Within PET-OMat-S (machine-learned potential), ordered Cd₀.₆Mg₀.₄Se₀.₈Te₀.₂ (Cm, no. 8) is found to have a bulk modulus K of 42 GPa.